Relaxed structures from a DFT study of adsorbed atomic Br on the (111) surface of Cu (Fm-3m); unreconstructed, with the A step (close-packed, with a square microfacet), on the vicinal (557) surface with terraces 12.4 Å wide, one Br per 7.6 Å of step

They can include metastable forms, forms that only their symmetry keeps from distorting, and reference structures, such as a clean host or a free molecule. Many lattices were held, and may come from another functional.

A slab (1 Br and 84 Cu atoms), relaxed in PBEsol with the first 42 atoms held:
85
Lattice="7.5721 0 0 3.786 12.5568 0 0 0 23.7" pbc="T T F"
Cu 3.155 8.561 5.507
Cu 5.679 8.561 5.507
Cu 8.203 8.561 5.507
Cu 4.417 10.718 5.866
Cu 6.941 10.718 5.866
Cu 9.465 10.718 5.866
Cu 1.893 0.317 6.224
Cu 4.417 0.317 6.224
Cu 6.941 0.317 6.224
Cu 3.155 2.473 6.583
Cu 5.679 2.473 6.583
Cu 8.203 2.473 6.583
Cu 1.893 4.63 6.942
Cu 4.417 4.63 6.942
Cu 6.941 4.63 6.942
Cu 3.155 6.786 7.301
Cu 5.679 6.786 7.301
Cu 8.203 6.786 7.301
Cu 4.417 8.942 7.659
Cu 6.941 8.942 7.659
Cu 9.465 8.942 7.659
Cu 5.679 11.098 8.018
Cu 8.203 11.098 8.018
Cu 10.727 11.098 8.018
Cu 0.631 0.698 8.377
Cu 3.155 0.698 8.377
Cu 5.679 0.698 8.377
Cu 1.893 2.854 8.736
Cu 4.417 2.854 8.736
Cu 6.941 2.854 8.736
Cu 3.155 5.01 9.094
Cu 5.679 5.01 9.094
Cu 8.203 5.01 9.094
Cu 4.417 7.166 9.453
Cu 6.941 7.166 9.453
Cu 9.465 7.166 9.453
Cu 3.155 9.322 9.812
Cu 5.679 9.322 9.812
Cu 8.203 9.322 9.812
Cu 4.417 11.479 10.171
Cu 6.941 11.479 10.171
Cu 9.465 11.479 10.171
Cu 1.893 1.075 10.508
Cu 4.417 1.07 10.512
Cu 6.941 1.07 10.512
Cu 3.155 3.238 10.862
Cu 5.679 3.234 10.861
Cu 8.203 3.238 10.862
Cu 1.893 5.398 11.234
Cu 4.418 5.402 11.231
Cu 6.94 5.402 11.231
Cu 3.144 7.547 11.62
Cu 5.679 7.544 11.595
Cu 8.214 7.547 11.62
Cu 4.404 9.705 11.957
Cu 6.954 9.705 11.957
Cu 9.465 9.698 11.972
Cu 8.204 11.846 12.315
Cu 10.726 11.846 12.315
Cu 5.679 11.867 12.297
Cu 0.63 1.47 12.637
Cu 3.156 1.47 12.637
Cu 5.679 1.465 12.637
Cu 1.893 3.645 12.984
Cu 4.419 3.646 12.982
Cu 6.939 3.646 12.982
Cu 3.162 5.791 13.415
Cu 5.679 5.799 13.421
Cu 8.196 5.791 13.415
Cu 4.437 7.943 13.715
Cu 6.921 7.943 13.715
Cu 9.465 7.91 13.775
Cu 3.192 10.106 14.129
Cu 5.679 10.107 14.064
Cu 8.166 10.106 14.129
Cu 4.427 12.252 14.421
Cu 6.931 12.252 14.421
Cu 9.465 12.266 14.417
Cu 1.893 1.811 14.766
Cu 4.415 1.81 14.768
Cu 6.943 1.81 14.768
Cu 3.156 3.912 15.04
Cu 5.679 3.914 15.042
Cu 8.202 3.912 15.04
Br 9.465 9.079 15.97

A slab (1 Br and 84 Cu atoms), relaxed in PBEsol with the first 42 atoms held:
85
Lattice="7.5721 0 0 3.786 12.5568 0 0 0 23.7" pbc="T T F"
Cu 3.155 8.561 5.507
Cu 5.679 8.561 5.507
Cu 8.203 8.561 5.507
Cu 4.417 10.718 5.866
Cu 6.941 10.718 5.866
Cu 9.465 10.718 5.866
Cu 1.893 0.317 6.224
Cu 4.417 0.317 6.224
Cu 6.941 0.317 6.224
Cu 3.155 2.473 6.583
Cu 5.679 2.473 6.583
Cu 8.203 2.473 6.583
Cu 1.893 4.63 6.942
Cu 4.417 4.63 6.942
Cu 6.941 4.63 6.942
Cu 3.155 6.786 7.301
Cu 5.679 6.786 7.301
Cu 8.203 6.786 7.301
Cu 4.417 8.942 7.659
Cu 6.941 8.942 7.659
Cu 9.465 8.942 7.659
Cu 5.679 11.098 8.018
Cu 8.203 11.098 8.018
Cu 10.727 11.098 8.018
Cu 0.631 0.698 8.377
Cu 3.155 0.698 8.377
Cu 5.679 0.698 8.377
Cu 1.893 2.854 8.736
Cu 4.417 2.854 8.736
Cu 6.941 2.854 8.736
Cu 3.155 5.01 9.094
Cu 5.679 5.01 9.094
Cu 8.203 5.01 9.094
Cu 4.417 7.166 9.453
Cu 6.941 7.166 9.453
Cu 9.465 7.166 9.453
Cu 3.155 9.322 9.812
Cu 5.679 9.322 9.812
Cu 8.203 9.322 9.812
Cu 4.417 11.479 10.171
Cu 6.941 11.479 10.171
Cu 9.465 11.479 10.171
Cu 1.893 1.079 10.508
Cu 4.417 1.076 10.506
Cu 6.941 1.079 10.508
Cu 3.155 3.237 10.861
Cu 5.679 3.237 10.861
Cu 8.203 3.234 10.86
Cu 1.89 5.404 11.247
Cu 4.417 5.404 11.223
Cu 6.944 5.404 11.247
Cu 3.144 7.546 11.617
Cu 5.69 7.546 11.617
Cu 8.203 7.548 11.617
Cu 4.417 9.709 11.946
Cu 6.943 9.689 11.963
Cu 9.463 9.689 11.963
Cu 5.68 11.867 12.298
Cu 8.203 11.863 12.297
Cu 10.726 11.867 12.298
Cu 0.631 1.463 12.638
Cu 3.156 1.467 12.64
Cu 5.678 1.467 12.64
Cu 1.89 3.637 12.987
Cu 4.417 3.644 12.98
Cu 6.944 3.637 12.987
Cu 3.178 5.795 13.405
Cu 5.656 5.795 13.405
Cu 8.203 5.779 13.405
Cu 4.417 7.969 13.723
Cu 6.914 7.968 13.785
Cu 9.492 7.968 13.785
Cu 3.161 10.113 14.077
Cu 5.673 10.113 14.077
Cu 8.203 10.13 14.077
Cu 4.417 12.235 14.426
Cu 6.937 12.239 14.427
Cu 9.469 12.239 14.427
Cu 1.887 1.807 14.767
Cu 4.417 1.788 14.769
Cu 6.947 1.807 14.767
Cu 3.164 3.892 15.038
Cu 5.67 3.892 15.038
Cu 8.203 3.917 15.079
Br 8.203 6.919 15.675

A slab (1 Br and 84 Cu atoms), relaxed in PBEsol with the first 42 atoms held:
85
Lattice="7.5721 0 0 3.786 12.5568 0 0 0 23.7" pbc="T T F"
Cu 3.155 8.561 5.507
Cu 5.679 8.561 5.507
Cu 8.203 8.561 5.507
Cu 4.417 10.718 5.866
Cu 6.941 10.718 5.866
Cu 9.465 10.718 5.866
Cu 1.893 0.317 6.224
Cu 4.417 0.317 6.224
Cu 6.941 0.317 6.224
Cu 3.155 2.473 6.583
Cu 5.679 2.473 6.583
Cu 8.203 2.473 6.583
Cu 1.893 4.63 6.942
Cu 4.417 4.63 6.942
Cu 6.941 4.63 6.942
Cu 3.155 6.786 7.301
Cu 5.679 6.786 7.301
Cu 8.203 6.786 7.301
Cu 4.417 8.942 7.659
Cu 6.941 8.942 7.659
Cu 9.465 8.942 7.659
Cu 5.679 11.098 8.018
Cu 8.203 11.098 8.018
Cu 10.727 11.098 8.018
Cu 0.631 0.698 8.377
Cu 3.155 0.698 8.377
Cu 5.679 0.698 8.377
Cu 1.893 2.854 8.736
Cu 4.417 2.854 8.736
Cu 6.941 2.854 8.736
Cu 3.155 5.01 9.094
Cu 5.679 5.01 9.094
Cu 8.203 5.01 9.094
Cu 4.417 7.166 9.453
Cu 6.941 7.166 9.453
Cu 9.465 7.166 9.453
Cu 3.155 9.322 9.812
Cu 5.679 9.322 9.812
Cu 8.203 9.322 9.812
Cu 4.417 11.479 10.171
Cu 6.941 11.479 10.171
Cu 9.465 11.479 10.171
Cu 1.896 1.077 10.513
Cu 4.414 1.077 10.513
Cu 6.941 1.082 10.531
Cu 3.155 3.231 10.864
Cu 5.677 3.234 10.866
Cu 8.205 3.234 10.866
Cu 1.895 5.396 11.236
Cu 4.415 5.396 11.236
Cu 6.941 5.396 11.238
Cu 3.155 7.532 11.607
Cu 5.678 7.536 11.604
Cu 8.205 7.536 11.604
Cu 4.418 9.696 11.946
Cu 6.941 9.697 11.946
Cu 9.465 9.696 11.946
Cu 5.679 11.859 12.297
Cu 8.203 11.859 12.297
Cu 10.727 11.861 12.295
Cu 0.653 1.47 12.669
Cu 3.155 1.469 12.672
Cu 5.657 1.47 12.669
Cu 1.905 3.644 12.996
Cu 4.405 3.644 12.996
Cu 6.941 3.638 12.978
Cu 3.155 5.794 13.437
Cu 5.675 5.803 13.424
Cu 8.207 5.803 13.424
Cu 4.415 7.943 13.732
Cu 6.941 7.944 13.73
Cu 9.467 7.943 13.732
Cu 3.155 10.079 14.072
Cu 5.677 10.074 14.074
Cu 8.205 10.074 14.074
Cu 4.415 12.205 14.415
Cu 6.941 12.195 14.401
Cu 9.467 12.205 14.415
Cu 1.866 1.771 14.825
Cu 4.444 1.771 14.825
Cu 6.941 1.789 14.761
Cu 5.702 3.923 15.027
Cu 8.18 3.923 15.027
Cu 3.155 3.991 15.084
Br 3.155 2.399 16.901

A slab (1 Br and 84 Cu atoms), relaxed in PBEsol with the first 42 atoms held:
85
Lattice="7.5721 0 0 3.786 12.5568 0 0 0 23.7" pbc="T T F"
Cu 3.155 8.561 5.507
Cu 5.679 8.561 5.507
Cu 8.203 8.561 5.507
Cu 4.417 10.718 5.866
Cu 6.941 10.718 5.866
Cu 9.465 10.718 5.866
Cu 1.893 0.317 6.224
Cu 4.417 0.317 6.224
Cu 6.941 0.317 6.224
Cu 3.155 2.473 6.583
Cu 5.679 2.473 6.583
Cu 8.203 2.473 6.583
Cu 1.893 4.63 6.942
Cu 4.417 4.63 6.942
Cu 6.941 4.63 6.942
Cu 3.155 6.786 7.301
Cu 5.679 6.786 7.301
Cu 8.203 6.786 7.301
Cu 4.417 8.942 7.659
Cu 6.941 8.942 7.659
Cu 9.465 8.942 7.659
Cu 5.679 11.098 8.018
Cu 8.203 11.098 8.018
Cu 10.727 11.098 8.018
Cu 0.631 0.698 8.377
Cu 3.155 0.698 8.377
Cu 5.679 0.698 8.377
Cu 1.893 2.854 8.736
Cu 4.417 2.854 8.736
Cu 6.941 2.854 8.736
Cu 3.155 5.01 9.094
Cu 5.679 5.01 9.094
Cu 8.203 5.01 9.094
Cu 4.417 7.166 9.453
Cu 6.941 7.166 9.453
Cu 9.465 7.166 9.453
Cu 3.155 9.322 9.812
Cu 5.679 9.322 9.812
Cu 8.203 9.322 9.812
Cu 4.417 11.479 10.171
Cu 6.941 11.479 10.171
Cu 9.465 11.479 10.171
Cu 1.893 1.076 10.512
Cu 4.414 1.08 10.513
Cu 6.945 1.08 10.513
Cu 3.153 3.234 10.865
Cu 5.679 3.241 10.875
Cu 8.205 3.234 10.865
Cu 1.893 5.395 11.24
Cu 4.421 5.395 11.237
Cu 6.937 5.395 11.237
Cu 3.154 7.536 11.603
Cu 5.679 7.533 11.607
Cu 8.204 7.536 11.603
Cu 4.418 9.696 11.948
Cu 6.94 9.696 11.948
Cu 9.465 9.698 11.948
Cu 5.679 11.855 12.298
Cu 8.202 11.86 12.296
Cu 10.728 11.86 12.296
Cu 5.679 1.467 12.633
Cu 0.644 1.47 12.661
Cu 3.142 1.47 12.661
Cu 1.893 3.646 13.007
Cu 4.396 3.648 13
Cu 6.962 3.648 13
Cu 3.156 5.798 13.422
Cu 5.679 5.799 13.438
Cu 8.202 5.798 13.422
Cu 4.417 7.944 13.732
Cu 6.941 7.944 13.732
Cu 9.465 7.944 13.729
Cu 3.156 10.079 14.075
Cu 5.679 10.078 14.076
Cu 8.202 10.079 14.075
Cu 4.418 12.21 14.418
Cu 6.94 12.21 14.418
Cu 9.465 12.209 14.415
Cu 4.432 1.775 14.745
Cu 6.926 1.775 14.745
Cu 1.893 1.774 14.813
Cu 5.679 3.893 15.032
Cu 3.208 3.938 15.097
Cu 8.15 3.938 15.097
Br 1.893 3.281 16.99

A slab (1 Br and 84 Cu atoms), relaxed in PBEsol with the first 42 atoms held:
85
Lattice="7.5721 0 0 3.786 12.5568 0 0 0 23.7" pbc="T T F"
Cu 3.155 8.561 5.507
Cu 5.679 8.561 5.507
Cu 8.203 8.561 5.507
Cu 4.417 10.718 5.866
Cu 6.941 10.718 5.866
Cu 9.465 10.718 5.866
Cu 1.893 0.317 6.224
Cu 4.417 0.317 6.224
Cu 6.941 0.317 6.224
Cu 3.155 2.473 6.583
Cu 5.679 2.473 6.583
Cu 8.203 2.473 6.583
Cu 1.893 4.63 6.942
Cu 4.417 4.63 6.942
Cu 6.941 4.63 6.942
Cu 3.155 6.786 7.301
Cu 5.679 6.786 7.301
Cu 8.203 6.786 7.301
Cu 4.417 8.942 7.659
Cu 6.941 8.942 7.659
Cu 9.465 8.942 7.659
Cu 5.679 11.098 8.018
Cu 8.203 11.098 8.018
Cu 10.727 11.098 8.018
Cu 0.631 0.698 8.377
Cu 3.155 0.698 8.377
Cu 5.679 0.698 8.377
Cu 1.893 2.854 8.736
Cu 4.417 2.854 8.736
Cu 6.941 2.854 8.736
Cu 3.155 5.01 9.094
Cu 5.679 5.01 9.094
Cu 8.203 5.01 9.094
Cu 4.417 7.166 9.453
Cu 6.941 7.166 9.453
Cu 9.465 7.166 9.453
Cu 3.155 9.322 9.812
Cu 5.679 9.322 9.812
Cu 8.203 9.322 9.812
Cu 4.417 11.479 10.171
Cu 6.941 11.479 10.171
Cu 9.465 11.479 10.171
Cu 1.893 1.079 10.51
Cu 4.416 1.081 10.51
Cu 6.942 1.081 10.51
Cu 3.154 3.24 10.864
Cu 5.679 3.242 10.88
Cu 8.204 3.24 10.864
Cu 1.893 5.398 11.24
Cu 4.421 5.398 11.239
Cu 6.937 5.398 11.239
Cu 3.155 7.544 11.602
Cu 5.679 7.537 11.607
Cu 8.203 7.544 11.602
Cu 9.465 9.705 11.949
Cu 4.418 9.702 11.95
Cu 6.94 9.702 11.95
Cu 5.679 11.862 12.299
Cu 8.202 11.864 12.299
Cu 10.728 11.864 12.299
Cu 0.632 1.474 12.641
Cu 3.154 1.474 12.641
Cu 5.679 1.47 12.633
Cu 1.893 3.655 13.01
Cu 4.393 3.653 13.015
Cu 6.965 3.653 13.015
Cu 3.158 5.812 13.41
Cu 5.679 5.802 13.436
Cu 8.2 5.812 13.41
Cu 4.418 7.953 13.733
Cu 6.94 7.953 13.733
Cu 9.465 7.956 13.729
Cu 3.155 10.09 14.079
Cu 5.679 10.09 14.08
Cu 8.203 10.09 14.079
Cu 4.418 12.222 14.424
Cu 6.94 12.222 14.424
Cu 9.465 12.222 14.42
Cu 1.893 1.796 14.74
Cu 4.42 1.79 14.747
Cu 6.938 1.79 14.747
Cu 5.679 3.895 15.046
Cu 3.2 3.947 15.126
Cu 8.158 3.947 15.126
Br 1.893 4.251 17.053

A slab (1 Br and 84 Cu atoms), relaxed in PBEsol with the first 42 atoms held:
85
Lattice="7.5721 0 0 3.786 12.5568 0 0 0 23.7" pbc="T T F"
Cu 3.155 8.561 5.507
Cu 5.679 8.561 5.507
Cu 8.203 8.561 5.507
Cu 4.417 10.718 5.866
Cu 6.941 10.718 5.866
Cu 9.465 10.718 5.866
Cu 1.893 0.317 6.224
Cu 4.417 0.317 6.224
Cu 6.941 0.317 6.224
Cu 3.155 2.473 6.583
Cu 5.679 2.473 6.583
Cu 8.203 2.473 6.583
Cu 1.893 4.63 6.942
Cu 4.417 4.63 6.942
Cu 6.941 4.63 6.942
Cu 3.155 6.786 7.301
Cu 5.679 6.786 7.301
Cu 8.203 6.786 7.301
Cu 4.417 8.942 7.659
Cu 6.941 8.942 7.659
Cu 9.465 8.942 7.659
Cu 5.679 11.098 8.018
Cu 8.203 11.098 8.018
Cu 10.727 11.098 8.018
Cu 0.631 0.698 8.377
Cu 3.155 0.698 8.377
Cu 5.679 0.698 8.377
Cu 1.893 2.854 8.736
Cu 4.417 2.854 8.736
Cu 6.941 2.854 8.736
Cu 3.155 5.01 9.094
Cu 5.679 5.01 9.094
Cu 8.203 5.01 9.094
Cu 4.417 7.166 9.453
Cu 6.941 7.166 9.453
Cu 9.465 7.166 9.453
Cu 3.155 9.322 9.812
Cu 5.679 9.322 9.812
Cu 8.203 9.322 9.812
Cu 4.417 11.479 10.171
Cu 6.941 11.479 10.171
Cu 9.465 11.479 10.171
Cu 1.892 1.069 10.508
Cu 4.417 1.068 10.51
Cu 6.942 1.069 10.508
Cu 3.153 3.228 10.863
Cu 5.681 3.228 10.863
Cu 8.203 3.218 10.869
Cu 1.893 5.392 11.233
Cu 4.417 5.391 11.234
Cu 6.941 5.392 11.233
Cu 3.155 7.534 11.6
Cu 5.679 7.534 11.6
Cu 8.203 7.533 11.593
Cu 4.417 9.695 11.961
Cu 6.924 9.696 11.961
Cu 9.482 9.696 11.961
Cu 5.672 11.844 12.313
Cu 8.203 11.844 12.298
Cu 10.734 11.844 12.313
Cu 3.153 1.453 12.639
Cu 5.681 1.453 12.639
Cu 0.631 1.431 12.66
Cu 1.892 3.637 12.981
Cu 4.417 3.634 12.982
Cu 6.942 3.637 12.981
Cu 3.153 5.788 13.422
Cu 5.682 5.788 13.422
Cu 8.203 5.789 13.42
Cu 4.417 7.909 13.707
Cu 6.948 7.92 13.72
Cu 9.458 7.92 13.72
Cu 3.113 10.045 14.117
Cu 5.721 10.045 14.117
Cu 8.203 10.077 14.067
Cu 6.961 12.238 14.409
Cu 9.445 12.238 14.409
Cu 4.417 12.264 14.474
Cu 1.903 1.814 14.765
Cu 4.417 1.806 14.77
Cu 6.931 1.814 14.765
Cu 3.156 3.912 15.041
Cu 5.678 3.912 15.041
Cu 8.203 3.912 15.042
Br 4.417 10.476 16.17

A slab (1 Br and 84 Cu atoms), relaxed in PBEsol with the first 42 atoms held:
85
Lattice="7.5721 0 0 3.786 12.5568 0 0 0 23.7" pbc="T T F"
Cu 3.155 8.561 5.507
Cu 5.679 8.561 5.507
Cu 8.203 8.561 5.507
Cu 4.417 10.718 5.866
Cu 6.941 10.718 5.866
Cu 9.465 10.718 5.866
Cu 1.893 0.317 6.224
Cu 4.417 0.317 6.224
Cu 6.941 0.317 6.224
Cu 3.155 2.473 6.583
Cu 5.679 2.473 6.583
Cu 8.203 2.473 6.583
Cu 1.893 4.63 6.942
Cu 4.417 4.63 6.942
Cu 6.941 4.63 6.942
Cu 3.155 6.786 7.301
Cu 5.679 6.786 7.301
Cu 8.203 6.786 7.301
Cu 4.417 8.942 7.659
Cu 6.941 8.942 7.659
Cu 9.465 8.942 7.659
Cu 5.679 11.098 8.018
Cu 8.203 11.098 8.018
Cu 10.727 11.098 8.018
Cu 0.631 0.698 8.377
Cu 3.155 0.698 8.377
Cu 5.679 0.698 8.377
Cu 1.893 2.854 8.736
Cu 4.417 2.854 8.736
Cu 6.941 2.854 8.736
Cu 3.155 5.01 9.094
Cu 5.679 5.01 9.094
Cu 8.203 5.01 9.094
Cu 4.417 7.166 9.453
Cu 6.941 7.166 9.453
Cu 9.465 7.166 9.453
Cu 3.155 9.322 9.812
Cu 5.679 9.322 9.812
Cu 8.203 9.322 9.812
Cu 4.417 11.479 10.171
Cu 6.941 11.479 10.171
Cu 9.465 11.479 10.171
Cu 1.893 1.08 10.51
Cu 4.415 1.082 10.511
Cu 6.943 1.082 10.511
Cu 3.154 3.241 10.866
Cu 5.679 3.244 10.884
Cu 8.204 3.241 10.866
Cu 1.893 5.4 11.242
Cu 4.421 5.398 11.24
Cu 6.937 5.398 11.24
Cu 3.155 7.546 11.602
Cu 5.679 7.538 11.606
Cu 8.203 7.546 11.602
Cu 9.465 9.708 11.949
Cu 4.419 9.704 11.95
Cu 6.939 9.704 11.95
Cu 5.679 11.864 12.3
Cu 8.202 11.866 12.3
Cu 10.728 11.866 12.3
Cu 0.635 1.476 12.644
Cu 3.151 1.476 12.644
Cu 5.679 1.473 12.634
Cu 1.893 3.658 13.015
Cu 4.39 3.655 13.017
Cu 6.968 3.655 13.017
Cu 3.157 5.814 13.414
Cu 5.679 5.803 13.438
Cu 8.201 5.814 13.414
Cu 4.418 7.954 13.732
Cu 6.94 7.954 13.732
Cu 9.465 7.956 13.728
Cu 3.156 10.091 14.079
Cu 5.679 10.09 14.08
Cu 8.202 10.091 14.079
Cu 4.418 12.223 14.425
Cu 6.94 12.223 14.425
Cu 9.465 12.222 14.42
Cu 1.893 1.796 14.749
Cu 4.42 1.788 14.747
Cu 6.938 1.788 14.747
Cu 5.679 3.893 15.044
Cu 3.202 3.946 15.129
Cu 8.156 3.946 15.129
Br 1.893 4.176 17.064
